r²SCAN shifted to the HSE06 gap run on KNaSnF6 (Pna21) finished: real part of the refractive index for E ∥ a at 589 nm = 1.39, refractive index along the b axis at 589 nm = 1.39, index of refraction along c at a wavelength of 589 nm = 1.38
r²SCAN+rVV10 shifted to the HSE06 gap run on EuGeS3 (P-1) finished: refractive index n at 41° from [010] (λ = 589 nm) = 2.82, refractive index at 589 nm in a direction 37° from the a axis = 3.00, refractive index n for 589 nm light polarised at 28° to the c axis = 3.12
r²SCAN+rVV10 shifted to the HSE06 gap run on potassium strontium neptunium chloride (KSr2NpCl8) (Pmmm) finished: real part of the refractive index for E ∥ a at 589 nm = 1.71, refractive index along the b axis at 589 nm = 1.72, index of refraction along c at a wavelength of 589 nm = 1.71
r²SCAN shifted to the HSE06 gap with spin–orbit coupling run on RbBiSeS (R3m) finished: n_⊥c (λ = 589 nm) = 4.14, index of refraction along c at a wavelength of 589 nm = 3.22